First-principles data

near-interfacial V_O defect with one N atom added, a-SiO2 on a-InGaZnO4, model #2, 6.6 Å into the amorphous InGaZnO4 from interface 1
functional: TASK
remark: one site in one model; a metastable level in HSE06; the glass itself may hold the carrier; a nearby site is lower; a lower state of another sort isn't counted; includes a wider rearrangement of the stack; the same calculation in HSE06 missed its lab check
E(+2/+1) − E_V, with E_V of amorphous InGaZnO4: 0.69 eV
E(+1/0) − E_V, with E_V of amorphous InGaZnO4: 0.25 eV

near-interface Sn_Ga plus H in an a-Al2O3/a-InGaZnO4 stack, 0.6 Å into the amorphous InGaZnO4 from interface 1
functional: HISS
remark: one site in one model; one charge is only metastable; the glass itself may hold the carrier; includes a wider rearrangement of the stack; the same calculation in HSE06 missed its lab check
E(+2/+1) − E_V, with E_V of amorphous InGaZnO4: 4.50 eV